G0W0@ωB97X-D3(BJ)//ωB97X-D3(BJ) predicts that gaseous NbF2 (name: niobium difluoride) (remark: not checked against measurements) has a BE of occupied level 1 (levels counted from the highest, degeneracies grouped) of 8.3 eV, a BE of occupied level 2 (levels counted from the highest, degeneracies grouped) of 9.0 eV, a BE of occupied level 3 (levels counted from the highest, degeneracies grouped) of 14.7 eV, a BE of occupied level 4 (levels counted from the highest, degeneracies grouped) of 15.3 eV, a BE of occupied level 5 (levels counted from the highest, degeneracies grouped) of 16.5 eV and a BE of occupied level 6 (levels counted from the highest, degeneracies grouped) of 34.8 eV.
DFT (r2SCAN) gives a Si dangling bond (backed by two Si and one Ge) near the interface of HfO2/SiO2 on Si0.5Ge0.5(001) strained to Si (0.6 Å into the Si0.5Ge0.5 from interface 4, the lower (001) face of Si0.5Ge0.5 against SiO2, total charge +1, reaction: Si-H + H in a bond of the channel → bare Si + H2) (remark: one path at one site in one model; a lower spin state wasn't relaxed; only H's modes are counted; the same calculation in HSE06 missed its lab check) a ZPE correction to E_a,fwd with ordinary hydrogen (protium) of -0.076 eV, a ΔE_ZPE‡ (forward, D) of -0.054 eV, a zero-point energy correction to the reverse barrier for hydrogen of -0.031 eV, a ΔZPE of the reverse barrier with deuterium of -0.022 eV, a reaction ZPE change, products minus reactants, with ¹H of -0.045 eV and a reaction ZPE change, products minus reactants, with D of -0.032 eV.